First-principles data

[LAK] Pd₃Zn₃Al₂ (Pmm2, orthorhombic), under 12 GPa: D(EF) = 0.258 states/eV per atom
[bond-order (force field)] wurtzite CdSe (P63mc), +0.8% biaxial strain in the (11-20) plane (remark: without LO-TO splitting): ω_max(Γ) = 226 1/cm
[PBE] ordered In₀.₅Ga₀.₅Te (I222, orthorhombic), -1% isotropic strain within the (010) plane (remark: doubtful: the gap is so narrow that the bands may be crossed or inverted): calculated VBM–CBM gap = 0.1 eV
[HSE06@PBE] SnZnO₂ (P4mm, tetragonal): calculated Eg^dir = 2.487 eV
[GFN1-xTB (tight binding)] IrCo₃Si₄ (R3, rhombohedral): isotropic shear modulus μ (Hill approximation) = 62.25 GPa, Young's modulus (Voigt–Reuss–Hill average) = 166.6 GPa, elastic constant C11 = 259.3 GPa, elastic constant C12 = 136.7 GPa, elastic constant C13 = 130.9 GPa, elastic constant C33 = 232.7 GPa
[LDA] Li₂I₃ (R3̄c, rhombohedral), under 4 GPa: volume = 24 Å³ per atom
[r2SCAN] WP (P6̄m2, hexagonal), [112̄0] axis strained by +2%, remaining dimensions unchanged: density of states N(E) averaged over approximately EF ± 0.2 eV = 0.394 states/eV per atom, average electron speed at the Fermi level = 6.599 10⁵ m/s
[PBEsol] ordered Cs₀.₅Rb₀.₅AlBr₀.₅Cl₂.₅ (Imm2, orthorhombic): formation energy = -1.5 eV per atom
[GFN1-xTB (tight binding)] ordered Ge₀.₇₅Si₀.₂₅ (R3m, rhombohedral): volume = 24 Å³ per atom
[PBE] ordered Sc₀.₅In₀.₅N (P4/mmm, tetragonal): bulk elastic modulus = 177 GPa
[HSE06@PBE] YLuGa₂O₆ (I4̄2m, tetragonal): calculated VBM–CBM gap = 5.4 eV
[PBE] ZrVH₄ (R3̄m, rhombohedral) (remark: doubtful): D(EF) = 0.522 states/eV per atom, spin polarization near EF = 8.14 %, maximum local spin moment = 0.913 Bohr magnetons
[r2SCAN+rVV10] ordered LiTa₀.₅Nb₀.₅O₃ (C2/c, monoclinic): volume = 12 Å³ per atom
[PW91] BeCdNBr (P3m1, trigonal), under 5 GPa: volume = 18 Å³ per atom
[PBE] K₃SbTe₄ (R3c, rhombohedral), [112̄0] axis strained by -2.4%, remaining dimensions unchanged: hole effective mass (harmonic mean over directions) = 0.919 m_0, strain energy = 1.050 meV/atom, uniaxial stress (tension positive) = -0.364 GPa
[PBE] ZnSiCl₆ (P3, trigonal): volume = 24 Å³ per atom